Computed values

According to ωB97M-V/SMD//B3LYP-D4, the first intermediate in the aqueous cleavage of the Si-Sb bond of SiF3-SbH2 (a cluster model of antimony-doped silicon) by HF (3 further explicit waters, etchant at 1 mol/L, associative path; at this point: adduct) has a Si-Sb Wiberg bond order (bond to the leaving group) of 0.91, an intrinsic atomic orbital charge on the central Si of 1.67 e and an intrinsic atomic orbital charge on the leaving Sb of 0.10 e.